Q: What does RPBE//rev-vdW-DF2 give for the reaction RuF* → Ru* + F* on Ru(0001) precovered with 7.9 SiF per nm² (1.02 nm² cell) (remark: the layer rearranges into a lower form than its reference; the layer has a lower arrangement that the search missed; the barrier may be too high, as the path starts above the reactants' lowest state; counts from the reactant's rearranged layer; the top may be too high, as its layer is in a higher form than the reactant's; the search may have missed a lower arrangement of the layer; a lower path, on which other bonds change too, may exist)?
A: The transition-state energy relative to the adsorbed reactant is 1.92 eV.

Q: What does rev-vdW-DF2 give for the H-transfer step from adsorbed CH₂CH to the Mo(321) surface, CH₂CH* → CH₂C* + H* (remark: this method missed its lab check)?
A: The transition-state energy relative to the adsorbed reactant is 0.39 eV.